Calculated properties

| Formula | Symmetry | Method | Result |
|---|---|---|---|
| Ra3Am2MoO9 | P-3m1 | r2SCAN meta-GGA | E_f -2.88 eV atom⁻¹ |
| Ca6PtP2 | P-62m, no. 189 | r2SCAN+rVV10 | hyperbolic spectral bandwidth Δ(ħω) 0.57 eV; average interband contribution to Im(ε) in the 800–2500 nm range 7.2 |
| YNi2Al | Pmma, no. 51 | r2SCAN meta-GGA | electric field gradient Vzz at Y 3.22 ×10²¹ V/m²; Y quadrupolar asymmetry parameter ηQ 0.70; electric field gradient Vzz at Al 1.76 ×10²¹ V/m²; Al quadrupolar asymmetry parameter ηQ 0.50; magnitude of e²qQ/h at the Al site 6.26 MHz; highest nuclear quadrupole resonance frequency of aluminum 1.80 MHz |
| Zr8VSn2 | Immm, no. 71 | r2SCAN meta-GGA | occupation n_4d per Zr atom 3.1; centre of gravity of the occupied Zr 4d states with respect to the Fermi energy -1.45 eV; occupation n_3d per V atom 3.9; centre of gravity of the occupied V 3d states with respect to the Fermi energy -1.46 eV; occupation n_5s per Sn atom 1.3; centre of gravity of the occupied Sn 5s states with respect to the Fermi energy -8.06 eV |
| AgCrIrO6 | P-31c, no. 163 | r2SCAN meta-GGA | logarithmic volume derivative of the magnetic moment 0.58; bulk modulus 88.4 GPa |
| Ni3Zn7 | C2/m | r2SCAN meta-GGA | Ni-3d N(EF) per eV per Ni atom 0.55; Zn-3d N(EF) per eV per Zn atom 0.009 |
| RbPuV2O8 | C2/m, no. 12 | r2SCAN+U | occupation n_3d per V atom 2.9; V 3d-band center vs. VBM (occupied states) -3.10 eV; occupation n_2p per O atom 4.7; O 2p-band center vs. VBM (occupied states) -2.20 eV |
| BaAu3Si2 | C2/m, no. 12 | r2SCAN meta-GGA | cell volume per atom 22.5 A^3/atom |